DFT results

compound  space group  method  in-plane strain for the best simple symmetry-conserving match to the nickel (001) substrate [%]
tetragonal NaLiFe₂O₄  No. 82  r2SCAN+U  2.9
cubic perovskite TlMnCl3  Pm-3m  r2SCAN+U  2.2